First-principles data

r²SCAN predicts that Ti on Hf's site next to interstitial H in monoclinic HfO2 (P21/c) (net spin 0 μB at charge -1 and 1 μB at charge -2, in a metastable form at charge -1) (remark: one charge is never the lowest (negative U); the pair isn't bound at some charges; the host also self-traps holes; such values missed their lab check) has a free-to-bound emission linewidth at 0 K (hole capture in charge state -2) of 0.53 eV.